compound & space group & system & functional & result \\
\hline
Ti2CdBr4 & C2/m & - & GGA-PBEsol & shear modulus (Hill average) 10.17 GPa; Young's modulus (Hill average) 25.30 GPa; Poisson's ratio (Hill average) 0.244; longitudinal speed of sound in a polycrystal 2.567 km/s; transverse speed of sound in a polycrystal 1.494 km/s; elastic Debye temperature 163.5 K \\
Sr4As2ClBr & P-1 & - & PET-MAD-S 1.6+D3(BJ) (machine-learned potential) & shear modulus (Hill average) 24.15 GPa; Young's modulus (Hill average) 59.01 GPa; highest zone-centre vibration of the computed cell 188.2 cm⁻¹; energy relative to the P2/m order with 46% unlike pairs 35.35 meV/atom; Poisson's ratio (Hill average) 0.222; longitudinal speed of sound in a polycrystal 4.041 km/s \\
CaHgAs & C2/m & - & SevenNet-l3i5+D3(BJ) (machine-learned potential) & shear modulus (Hill average) 13.60 GPa; Young's modulus (Hill average) 37.18 GPa; Poisson's ratio (Hill average) 0.367; longitudinal speed of sound in a polycrystal 3.047 km/s; transverse speed of sound in a polycrystal 1.396 km/s; elastic Debye temperature 160.1 K \\
InGa5B2Sb8 & R3m & - & PET-OMat-S (machine-learned potential) & shear modulus (Hill average) 26.91 GPa; Young's modulus (Hill average) 68.41 GPa; elastic constant C11 83.93 GPa; elastic constant C12 30.81 GPa; elastic constant C13 28.19 GPa; elastic constant C33 107.7 GPa \\
PN2F5 & P1 & - & PET-MAD-S 1.6+D3(BJ) (machine-learned potential) & shear modulus (Hill average) 2.47 GPa; Young's modulus (Hill average) 6.72 GPa; Poisson's ratio (Hill average) 0.357 \\
SrTiNiAs2 & C2 & - & MACE-MPA-0 (machine-learned potential) & shear modulus (Hill average) 19.04 GPa; Young's modulus (Hill average) 51.22 GPa; highest zone-centre vibration of the computed cell 285.0 cm⁻¹; energy relative to the I-4m2 order 87.41 meV/atom; Poisson's ratio (Hill average) 0.345; longitudinal speed of sound in a polycrystal 3.803 km/s \\
Li3PuO4 & I4/mmm & - & SevenNet-0 (machine-learned potential) & shear modulus (Hill average) 63.50 GPa; Young's modulus (Hill average) 157.1 GPa; elastic constant C11 236.9 GPa; elastic constant C12 30.08 GPa; elastic constant C13 52.23 GPa; elastic constant C33 160.6 GPa \\
MgGeTeO6 & P312 & - & GGA-PBEsol & shear modulus (Hill average) 72.30 GPa; Young's modulus (Hill average) 183.1 GPa; elastic constant C11 306.8 GPa; elastic constant C12 128.7 GPa; elastic constant C13 58.25 GPa \\
ordered Mg0.5Hg0.5Te & Pmn21 & - & PET-OMAD-S (machine-learned potential) & shear modulus (Hill average) 8.52 GPa; Young's modulus (Hill average) 23.71 GPa; Poisson's ratio (Hill average) 0.392; longitudinal speed of sound in a polycrystal 2.861 km/s; transverse speed of sound in a polycrystal 1.204 km/s; elastic Debye temperature 125.2 K \\
NiAuZn10 & Imm2 & - & PET-OMat-S (machine-learned potential) & shear modulus (Hill average) 35.87 GPa; Young's modulus (Hill average) 95.38 GPa; Poisson's ratio (Hill average) 0.330; longitudinal speed of sound in a polycrystal 4.017 km/s; transverse speed of sound in a polycrystal 2.026 km/s; elastic Debye temperature 278.0 K \\
Ta4Mo2C3 & P3m1 & - & GGA-PBEsol & shear modulus (Hill average) 149.9 GPa; Young's modulus (Hill average) 380.5 GPa; elastic constant C11 503.5 GPa; elastic constant C12 154.6 GPa; elastic constant C13 163.0 GPa; elastic constant C33 505.8 GPa \\
RbVN2 & Fd-3m & on the lattice of CsVN2 & r²SCAN & shear modulus (Hill average) 40.72 GPa; Young's modulus (Hill average) 107.9 GPa; elastic constant C11 137.4 GPa; elastic constant C12 85.23 GPa; elastic constant C44 54.88 GPa \\